Calculated properties

Calculations on the reaction Sn-O + H2O → Sn-OH + H-O of one molecule with one Sn-O bond in SnO2 (amorphous) (breaking one 2.05 Å bond, chosen for its low saddle-point energy, between an attacked Sn with 5 O ligands and a leaving O linking 3 Sn at 106° and 126° to the bond) with PBE0-D3(BJ) on r2SCAN+rVV10 geometries (remark: barely checked against measurements; a learned potential made the glass; other bonds change too; probably about 0.2 eV too low, to judge by coupled cluster on molecules; the search is unsure in glasses with a metal; next to no barrier is left with zero-point energy; the attacked bond doesn't fully break) yield an activation barrier (from the molecule's lowest state beside the bond) of 0.05 eV. With DFT (LDA), we obtain for Ba/Ta co-substituted Hf0.5Zr0.5O2 (monoclinic, P21/c) with cation fractions of 3.12% and 6.25%, respectively (fully relaxed, single Zr15Hf14Ta2BaO64 SQS) (remark: not checked against measurements) an energy relative to the polar Pca21 phase of -37.1 meV per formula unit.